Simulation summary

DFT (PBEsol) predicts that Ba₂SrTi₃O₉ [Cmmm, orthorhombic] ((001) biaxial strain, ε = +1%) has a computed band-gap energy of 1.73 eV.